Formula  Space group  Case  Functional  Remark  Calculated width of the largest electronic gap close to EF [eV]  Calculated highest occupied to lowest unoccupied eigenvalue gap [eV]  Total magnetization of the cell [Bohr magnetons]  Largest local spin magnetic moment μ_spin [Bohr magnetons]
cubic GeSi7  P-43m, #215  Si_i^{0}, 32-atom supercell  DFT-HSE06  doubtful: the moment doesn't fit the electron count, so bands are partly filled on this k-mesh  0.853  0.000  0.727  0.056